Computed values

r2SCAN gives an O atom (bonded to 2 In, 1 Ga and 1 Zn; 3.94 Å from the defect) at an O vacancy holding one H (charge -1; as H on metal; the missing O was bonded to 2 In and 1 Ga; nearest metals Ga at 2.0 Å, In at 2.6 Å, In at 2.9 Å, Ga at 2.9 Å and Zn at 3.3 Å) in amorphous InGaZnO4 of low density (5.53 g/cm³) (remark: such values missed their lab check; a learned potential made the glass; metals trap two of the electrons, and in HSE06 such forms are almost never as stable as charge +1) a quadrupole coupling C_Q of ¹⁷O of 2.37 MHz and a field-gradient asymmetry η of 0.53.